First-principles data

- MnFe2(PO4)3 [C2/c]: r2SCAN+U hole mass (at 2° from c) 3.1 m_e, hole mass (at 2° from the normal to the bc plane) 4.3 m_e, hole mass (along b) 10 m_e
- K₃MgCl₅ [I4/mcm, No. 140]: r2SCAN+SOC valence spin splitting 0.00 meV, valence spin splitting coefficient α 0.00 eV Å, conduction spin splitting 0.00 meV, conduction spin splitting coefficient α 0.00 eV Å